Calculated properties

## ScTa(PO4)2(SO4) (Cc)
r²SCAN results
electron mass (along c): 2.4 m_e
electron mass (along b): 4.7 m_e

## Ra4LaIr3O12 (C2/m)
r²SCAN results
electron mass (along a): 1.1 m_e
electron mass (along b): 4.2 m_e

## Ca2MgS3 (Immm)
r²SCAN results
electron mass (along a): 0.39 m_e
electron mass (along c): 0.42 m_e
electron mass (along b): 0.60 m_e

## C16H20N2 (P21/c)
r²SCAN+rVV10 results
electron mass (at 6° from the normal to the ab plane): 1.1 m_e
electron mass (along b): 6.4 m_e
electron mass (at 6° from a): 9.3 m_e

## KGaThCl6 (P-31c)
r²SCAN+rVV10 results
electron mass (in the ab plane): 16 m_e
electron mass (along c): 6.1 m_e

## Li2AgHgF6 (P1)
r²SCAN results
electron mass (at 11° from [1−11]): 7.3 m_e
electron mass (at 21° from [10−1]): 13 m_e

## AgUNbO6 (P-31c)
r²SCAN results
electron mass (in the ab plane): 21 m_e
electron mass (along c): 41 m_e

## SrCPH6I3 (Pm)
r²SCAN results
electron mass (at 7° from a): 0.51 m_e
electron mass (at 7° from the normal to the ab plane): 0.57 m_e
electron mass (along b): 0.62 m_e

## RaLa2PdO5 (P4/mbm)
r²SCAN results
electron mass (in the ab plane): 5.8 m_e
electron mass (along c): 18 m_e

## RbPa2Br8 (P-1)
r²SCAN+rVV10 results
electron mass (at 10° from the normal to the bc plane): 1.1 m_e
electron mass (along b): 5.5 m_e

## Ba3CaGe2O6 (P-3m1)
r²SCAN results
electron mass (in the ab plane): 0.80 m_e
electron mass (along c): 3.0 m_e

## NaYSe2 (R-3m)
r²SCAN+rVV10 results
electron mass (in the ab plane): 0.47 m_e
electron mass (along c): 0.68 m_e

## KAgMnBr4 (P21/m)
r²SCAN+U+rVV10 results
electron mass (along b): 0.36 m_e
electron mass (at 17° from a): 0.37 m_e
electron mass (at 17° from the normal to the ab plane): 0.40 m_e

## Tl2HgBe2F8 (R-3m)
r²SCAN+rVV10 results
electron mass (in the ab plane): 1.7 m_e
electron mass (along c): 8.4 m_e

## triclinic NiV2O6
r²SCAN+U results
electron mass (at 3° from c): 2.2 m_e
electron mass (at 2° from a): 5.3 m_e
electron mass (at 2° from the normal to the ac plane): 20 m_e

## RbAcMo2O7 (P4/mmm)
r²SCAN+U results
electron mass (in the ab plane): 2.0 m_e
electron mass (along c): 5.4 m_e